Computed values

Formula & Symmetry & Case & Theory & Remark & Result \\
\hline
SiI4 adsorbed on β-Si3N4(0001) with 6.0 NH2 and 6.0 NH per nm² & - & coverage 0.67 per nm², intact & HSE06-D3//r2SCAN+rVV10 & not checked against measurements & ΔE$_{ads}$ (negative means binding) -0.76 eV \\
splitting of surface-bound HCN into surface-bound CH and one nitrogen adatom on the (001) face of beta-Mo$_2$N terminated by molybdenum and nitrogen & - & - & harmonic transition-state theory on RPBE//rev-vdW-DF2 & - & log₁₀ of the forward rate constant k$_f$ (s⁻¹) at 200 °C -2.8; log₁₀ of the forward rate constant k$_f$ (s⁻¹) at 300 °C 0.0; log₁₀ of the forward rate constant k$_f$ (s⁻¹) at 400 °C 2.0; log10 of the reverse rate constant in s⁻¹ at 300 °C, per site at unit coverages -8.5; base-10 logarithm of the reactive sticking coefficient at 300 °C -3.7 \\
substrate-free ZrO$_2$ film 5 cation layers thick, cut parallel to the (111) plane of the monoclinic P21/c crystal & - & NH$_3$ adsorbed on both faces, 3 per 49 Å² on each & r2SCAN+rVV10 & not checked against measurements; sensitive to the arrangement of H; the k-mesh can miss a band edge & E$_{vac}$ − E$_{VBM}$ averaged over both surfaces 4.54 eV; electron affinity averaged over both surfaces 0.65 eV; calculated E$_{gap}$ (counting any surface states) 3.89 eV \\
electron-impact ion-pair formation from gas-phase Pd(OH) giving Pd⁺ + OH⁻ & - & - & r2SCAN-D4//ωB97X-D3(BJ) & not checked against measurements & thermochemical threshold at 0 K 9.32 eV \\
solid Zn(C9H12N2)(acac)2 (C9H12N2 has SMILES c1cc(N2CCCC2)ccn1) & - & molecular crystal, space group Fdd2, 2 formula units per primitive cell & rev-vdW-DF2 & this method missed its lab check on differences between like compounds; this functional's sublimation energies depend on the pseudopotentials & ΔE$_{sub}$ (static, no vibrations) 202.4 kJ/mol; subl. enthalpy (298 K, ΔE$_{static}$ − 2RT approximation) 197.4 kJ/mol; rigid-molecule static sublimation energy (in-crystal molecular geometry) 213.1 kJ/mol; intramolecular energy change on going from the crystal conformation to the relaxed gas-phase conformation -10.7 kJ/mol \\
gas-phase dissociation SiH3(tBu) → SiH2(tBu) + H & - & - & CCSD(T)//ωB97X-D3(BJ) & not checked against measurements & bond dissociation energy at 0 K 3.94 eV \\
pseudomorphic Co overlayer on Rh(100) & - & - & r2SCAN+rVV10 & - & biaxial misfit strain relative to bcc (100) at equal atomic volume (tensile positive) -3.0 % \\
diamond cubic Si & Fd-3m & Au on Si's site next to interstitial F, charge -1, spin 1/2, about Cs symmetry, nucleus: Si with 4 Si at 2.34 to 2.37 Å, 5.93 Å from the atom with the most spin, mean of 2 alike & r2SCAN on HSE06 geometries & sensitive to the k-mesh & atomic spin population (Voronoi partitioning) 0.031 electrons \\
amorphous Ga-Zn oxide (Ga:Zn = 2:1) & - & O vacancy (charge +1; the missing O was bonded to 2 Ga and 1 Zn; nearest metals Ga at 1.7 Å, Ga at 1.8 Å, Zn at 2.2 Å, Zn at 3.0 Å and Ga at 3.0 Å) & r2SCAN meta-GGA & not checked against measurements; a learned potential made the glass; this form is never the stable one in HSE06 & standard deviation of the full EPR spectrum due to In, Ga and H hyperfine splittings 61.7 mT; rms width of the whole ESR spectrum from In, Ga and H hyperfine coupling with the dominant nucleus omitted 17.3 mT; participation ratio (PR) of the spin density as a fraction of a roughly 170-atom cell 0.048 \\
gas-phase reaction GeMe(OH)3 → GeMe(OH)2 + OH & - & - & r2SCAN-D4//PBE0-D3(BJ) & not checked against measurements & BDE at 298 K 426.2 kJ/mol \\
In-Ga-Zn oxide (amorphous, 2:1:2 metal atomic ratio) & - & O atom (bonded to 2 In, 1 Ga and 1 Zn; 3.96 Å from the defect) at interstitial H (charge +1; as a hydroxyl; nearest metals Zn at 2.4 Å, Zn at 2.5 Å, In at 2.8 Å, Ga at 3.0 Å and In at 3.1 Å) & r2SCAN meta-GGA & not checked against measurements; a learned potential made the glass; without the cell's charged background, about 0.2 eV higher per unit of positive charge; with the core hole its sign may differ & initial-state chemical shift of the O 1s binding energy from its mean in the defect-free film 0.43 eV; initial-state ΔBE(O 1s) vs. the same atom without the defect 0.19 eV \\
HfZrO4 & Pc & vacancy of Hf next to a vacancy of O, polar orthorhombic phase, Hf and Zr in alternate (001) planes, charge -2, on the O site with 2 Hf at 2.04 to 2.13 Å and 1 Zr at 2.17 Å, atom: O with 2 Zr at 2.04 to 2.15 Å and 1 Hf at 2.06 Å, 2.4 Å from the defect & r2SCAN meta-GGA & - & ground-state Bader charge of O -1.29 e; Bader charge difference Δq of O (defective minus pristine crystal) 0.05 e \\